the reaction Al(CH3)2ClF* → Al(CH3)ClF* + CH3* on Al-terminated RuAl(100) by rev-vdW-DF2 → Al-C distance in the transition state (breaking bond) 3.59 Å, magnitude of the transition state's imaginary frequency (rigid slab) 197 cm-1, net Bader charge on the adsorbate in the transition state -1.22 e, zero-point correction to the forward barrier -0.03 eV
Al–C2H5 bond cleavage in adsorbed Al(C2H5), giving Al* + C2H5*, on Al/Ir-terminated IrAl(110) by rev-vdW-DF2 (remark: a much lower path may exist) → Al-C distance in the transition state (breaking bond) 2.69 Å, magnitude of the transition state's imaginary frequency (rigid slab) 76 cm-1, net Bader charge on the adsorbate in the transition state 0.68 e, zero-point correction to the forward barrier -0.04 eV
Al(CH3)3Cl* → Al(CH3)2Cl* + CH3* on Al/Ni-terminated NiAl(110) by rev-vdW-DF2 → Al-C distance in the transition state (breaking bond) 3.31 Å, magnitude of the transition state's imaginary frequency (rigid slab) 54 cm-1, net Bader charge on the adsorbate in the transition state -0.73 e, zero-point correction to the forward barrier -0.02 eV
the reaction Al(CH3)I2* → AlI2* + CH3* on Al/Sc-terminated Al3Sc(111) by rev-vdW-DF2 → Al-C distance in the transition state (breaking bond) 2.50 Å, magnitude of the transition state's imaginary frequency (rigid slab) 162 cm-1, net Bader charge on the adsorbate in the transition state -1.29 e, zero-point correction to the forward barrier -0.03 eV